Computed values

Crystal; Space group; measured; Method; Result
KNa7Pt8As8S16; P1; -; r²SCAN+rVV10; "mass density 5.48 g cm⁻³; energy above the convex hull of competing phases 9 meV/atom; cohesive energy Ec 4.03 eV atom⁻¹"
WReSi4; P4/mmm; -; r2SCAN; "mass density 10.09 g cm⁻³; energy above the convex hull of competing phases 103 meV/atom; cohesive energy Ec 5.94 eV atom⁻¹; DOS(EF) 0.31 per eV per atom"
SiPCl; P6_3; -; r2SCAN; "mass density 1.89 g cm⁻³; cohesive energy Ec 3.79 eV atom⁻¹"
3R-WS2; R3m; density 7.73 g/cm³ (3R); r²SCAN+D4; "mass density 7.53 g cm⁻³; energy above the convex hull of competing phases -920 meV/atom"
YO; Fm-3m; -; r2SCAN; "mass density 6.32 g cm⁻³; energy above the convex hull of competing phases 233 meV/atom; cohesive energy Ec 6.47 eV atom⁻¹; DOS(EF) 0.39 per eV per atom"
BaPtBi; P-6m2; -; r2SCAN; "mass density 9.55 g cm⁻³; energy above the convex hull of competing phases -10 meV/atom; cohesive energy Ec 4.22 eV atom⁻¹; DOS(EF) 0.67 per eV per atom"
TaNi2Be; P6_3/mmc; -; PBEsol; "mass density 10.76 g cm⁻³; energy above the convex hull of competing phases 82 meV/atom; DOS(EF) 0.69 per eV per atom"
GeAs; C2/m; GeAs (tetragonal high-pressure phase (distorted NaCl), quenched, I4mm): density 6.1 g/cm³ (X-ray density); r2SCAN; "mass density 4.54 g cm⁻³; energy above the convex hull of competing phases 12 meV/atom; cohesive energy Ec 3.42 eV atom⁻¹"